Ag$_{3}$BrI$_{2}$ (No. 44) by DFT-PBEsol → lowest zone-centre optic mode frequency (negative when imaginary) 22.05 cm-1
Ba$_{2}$CoKN (No. 123) by DFT-PBEsol → lowest zone-centre optic mode frequency (negative when imaginary) -38.53 cm-1
Pb2SnCdTe4 (C2/m) by SevenNet-l3i5 (machine-learned potential) → lowest zone-centre optic mode frequency (negative when imaginary) 32.60 cm-1
TaWN$_{2}$ (No. 187), (0001) plane strained biaxially by -1.2% by DFT-PBEsol → lowest zone-centre optic mode frequency (negative when imaginary) 134.0 cm-1